At the RPBE on r2SCAN geometries level, the recoil ejection of Hf(NH2) from the surface of aminated monoclinic HfO2(001), with 3.8 bridging NH2 and 3.8 bridging OH per nm² (kick along the outward normal to the group Hf(NH2) as a whole with ligands that it shared with its neighbours, which has 5 Hf-O and 1 N-Hf bonds to the surface and whose Hf lies 2.15 Å below the highest atom, 1.06 nm² cell at 0 K) (remark: not checked against measurements) shows a neutral Hf(NH2) removal energy at frozen geometry of 17.55 eV.